{"formula": "gas-phase reaction e + P(CF₃)₂ → CF₃⁺ + P(CF₃) + 2e", "xc": "r²SCAN-D4//ωB97X-D3(BJ)", "remark": "not checked against measurements", "0 K thermochemical threshold energy [eV]": 11.76}